Computed values

the Pt(111)/w-Al0.67Sc0.33N(0001)/Pt(111) capacitor in short circuit (8 cation planes thick, ordered alloy with zigzag chains of the rarer cation, fcc Pt strained to fit the film, abrupt single-domain model, polarized from bottom to top, with one N vacancy in the layer of cation plane 4 from the bottom, one per 55 Å², neutral cell, planes counted from the interface that the polarization points away from) was studied in r²SCAN+rVV10 (remark: not checked against measurements), where its out-of-plane polar displacement of cations relative to anions in cation layer 1 equals 0.38 Å, its out-of-plane polar displacement of cations relative to anions in cation layer 2 equals 0.44 Å, its out-of-plane polar displacement of cations relative to anions in cation layer 3 equals 0.43 Å, its out-of-plane polar displacement of cations relative to anions in cation layer 4 equals 0.50 Å, its out-of-plane polar displacement of cations relative to anions in cation layer 5 equals 0.55 Å and its out-of-plane polar displacement of cations relative to anions in cation layer 6 equals 0.54 Å.
the Al(111)/w-AlN(0001)/Al(111) capacitor in short circuit (8 cation planes thick, fcc Al strained to fit the film, abrupt single-domain model, polarized from bottom to top, with one N vacancy in the layer of cation plane 5 from the bottom, one per 58 Å², neutral cell, planes counted from the interface that the polarization points away from) was studied in r²SCAN+rVV10 (remark: not checked against measurements; an electrode reconstructed), where its out-of-plane polar displacement of cations relative to anions in cation layer 1 equals 0.54 Å, its out-of-plane polar displacement of cations relative to anions in cation layer 2 equals 0.55 Å, its out-of-plane polar displacement of cations relative to anions in cation layer 3 equals 0.55 Å, its out-of-plane polar displacement of cations relative to anions in cation layer 4 equals 0.55 Å, its out-of-plane polar displacement of cations relative to anions in cation layer 5 equals 0.61 Å and its out-of-plane polar displacement of cations relative to anions in cation layer 6 equals 0.63 Å.
a tetragonal KNbO3(001) thin film (space group P4mm) with platinum (001) top and bottom electrodes shorted together (NbO2-bottom, KO-top film 16 cation planes thick, fcc Pt electrodes in-plane matched to the film, abrupt single-domain, P toward the top electrode after spontaneous reversal from the opposite direction, plane numbering increasing along P) was studied in r²SCAN+rVV10 (remark: not checked against measurements), where its out-of-plane polar displacement of cations relative to anions in cation layer 1 equals 0.03 Å, its out-of-plane polar displacement of cations relative to anions in cation layer 2 equals 0.14 Å, its out-of-plane polar displacement of cations relative to anions in cation layer 3 equals 0.16 Å, its out-of-plane polar displacement of cations relative to anions in cation layer 4 equals 0.11 Å, its out-of-plane polar displacement of cations relative to anions in cation layer 5 equals 0.16 Å and its out-of-plane polar displacement of cations relative to anions in cation layer 6 equals 0.11 Å.
a shorted capacitor of tetragonal (P4mm) PbTiO3 (001) between Au(001) electrodes (17 cation planes thick, ending in TiO2, fcc Au strained to fit the film, abrupt single-domain model, planes counted from the interface that the polarization points away from) was studied in r²SCAN+rVV10 (remark: not checked against measurements; the electrode is strained by up to 5.7%), where its out-of-plane polar displacement of cations relative to anions in cation layer 1 equals 0.29 Å, its out-of-plane polar displacement of cations relative to anions in cation layer 2 equals 0.30 Å, its out-of-plane polar displacement of cations relative to anions in cation layer 3 equals 0.29 Å, its out-of-plane polar displacement of cations relative to anions in cation layer 4 equals 0.35 Å, its out-of-plane polar displacement of cations relative to anions in cation layer 5 equals 0.28 Å and its out-of-plane polar displacement of cations relative to anions in cation layer 6 equals 0.35 Å.